formula, symmetry, functional, Hill-averaged shear modulus GH [GPa], Hill Young's modulus EH [GPa], highest phonon frequency at q = 0 for the cell used in the calculation [cm^-1], ΔE_mix vs. I41/a CaMoO₄ and I41/a SrMoO₄ [meV/atom], Poisson's ratio νH in the Hill approximation, vL (polycrystal) [km/s]
Mo₂CaSrO₈, #82, PET-OMat-S (machine-learned potential), 30.76, 80.14, 817.2, 7.064, 0.302, 5.007